DFT results

free-standing Hf0.5Zr0.5O2 slab (parent phase: monoclinic P21/c, orientation: (110), cation layers: 8), Hf and Zr in alternate planes, with 1 NH3 taken up on each face per 38 Å² cell; PBEsol on r2SCAN+rVV10 geometries (remark: not checked against measurements; sensitive to the arrangement of H); magnitude of the vacuum-level offset between the two faces: 0.16 eV